indium(II) sulfide (InS) (space group P6$_3$/mmc, No. 194) by LDA (VWN) -> theoretical band gap 0.55 eV [experimental value: InS (β, orthorhombic, Pnnm): band gap 2.07 eV (indirect)]
Pd$_2$CaAs$_2$ (space group I4/mmm, No. 139) by PBE -> volume 19.5 Å³ per atom